Computed values

Crystal & Space group & Functional & Average volume per atom [Å³/atom] \\
\hline
tetragonal Cs2BaZn4Ga4Sb8O32 & P-4, No. 81 & GGA-PBEsol & 12.9 \\